DFT results

Formula  Space group  Theory  Remark  Pugh's ductility index (B/G)  Longitudinal sound velocity [km/s]  Transverse acoustic velocity [km/s]  Debye velocity [km/s]  T_D [K]  Glass limit of κ_lat [W m⁻¹ K⁻¹]
La2Y4Ge3O2  I4/mmm  r2SCAN  metallic, and in good metals electrons carry most of the heat  1.67  5.10  2.94  3.26  340  0.75
NiBSe3  C2/m  r2SCAN+rVV10  -  1.96  3.81  2.10  2.34  266  0.65
wurtzite-stannite Ag2ZnGeS4  -  r2SCAN  -  3.22  4.41  2.07  2.33  249  0.62
Ca3NiMnO6  R-3c  r2SCAN+U  -  1.68  7.44  4.28  4.76  628  1.8
Y8CTe3S3  R-3m  r2SCAN+rVV10  metallic, and in good metals electrons carry most of the heat  1.57  5.06  2.97  3.29  334  0.71
C6H16Br4Cu2N2  P21/c  r2SCAN+rVV10  -  2.84  3.28  1.61  1.81  243  0.74
Ba5SrAg6  Cmmm  r2SCAN  metallic, and in good metals electrons carry most of the heat  2.12  2.69  1.45  1.62  150  0.30
Ba8Pt3Ag2  C2/m  r2SCAN  metallic, and in good metals electrons carry most of the heat  2.38  2.34  1.22  1.36  115  0.21
Y3RuZn2  Cmmm  r2SCAN  metallic, and in good metals electrons carry most of the heat  2.10  4.46  2.41  2.69  287  0.67
Y2PdSe  Cmcm  r2SCAN  metallic, and in good metals electrons carry most of the heat  2.42  4.51  2.33  2.60  271  0.62
AgFeF4  Cmcm  r2SCAN+U  -  2.87  4.50  2.19  2.46  306  0.86
LiCaGaN2  P2_1/c  r2SCAN  -  1.25  7.61  4.73  5.21  684  1.8
Sr2Rh5Ga4  Fmmm  r2SCAN  metallic, and in good metals electrons carry most of the heat  2.38  4.62  2.39  2.68  299  0.74
Sc3Mg3CuGe2  P-62m  r2SCAN  metallic, and in good metals electrons carry most of the heat  1.36  6.20  3.78  4.18  467  1.1
Rb2MoO2S2  C2/c  r2SCAN+rVV10  -  2.30  3.01  1.58  1.77  181  0.41
MnRh2S4  Fd-3m  r2SCAN  -  2.48  5.56  2.85  3.19  363  0.91
La4InGe3  Pmm2  r2SCAN  metallic, and in good metals electrons carry most of the heat  1.69  4.14  2.38  2.64  258  0.53
ScTiSb  P4/nmm  r2SCAN  metallic, and in good metals electrons carry most of the heat  1.97  5.30  2.92  3.25  351  0.81
YTi2Co2  I4/mmm  r2SCAN  metallic, and in good metals electrons carry most of the heat  3.19  5.51  2.59  2.92  340  0.91
Sc6WBi2  P-62m  r2SCAN  metallic, and in good metals electrons carry most of the heat  1.60  4.37  2.55  2.83  293  0.64
Y2AuIn  P4/mmm  r2SCAN  metallic, and in good metals electrons carry most of the heat  2.23  3.81  2.02  2.26  230  0.51
SrHfZn4  P6/mmm  r2SCAN  metallic, and in good metals electrons carry most of the heat  1.54  4.20  2.48  2.75  299  0.68
Ca2CuFeO3Se  P4/nmm  r2SCAN  -  2.01  5.98  3.27  3.64  449  1.2
TiV2Al3  Cmmm  r2SCAN  metallic, and in good metals electrons carry most of the heat  1.70  7.02  4.03  4.48  539  1.4